First-principles data

## Cs-Sn compound CsSn in Cmcm
PET-OMAD-S (machine-learned potential) results
formation enthalpy: -0.3 eV/atom

## B3 BeTe, -0.8% (001) biaxial strain
PBEsol results
crystallographic density Dx: 5.197 g/cc
average distance from each atom to its closest neighbor: 2.420 angstrom
shortest Te–neighbor distance in the first coordination shell: 2.420 angstrom
first-shell Te bond distance (max.): 2.420 angstrom
strain along the (001) plane normal: 0.638 %
measured: unstrained BeTe (F-43m): density 5.09 g/cm³